Simulation summary

Crystal  Space group  System  Theory  Remark  ⁹¹Zr dipolar hyperfine term T (A∥ = a_iso + 2T) [MHz]
monoclinic ZrO₂  P2₁/c  vacancy–Ga complex (V_O–Ga_Zr), charge -2, spin 1/2, on the O site with 3 Zr at a mean 2.09 Å, about C1 symmetry, nucleus: Zr with 7 O at 2.04 to 2.27 Å, 3.46 Å from the atom with the most spin  HSE06  hardly checked against measurements for such a metal; the orbital term is left out, and may be large; the isotropic part lacks core polarization  0.72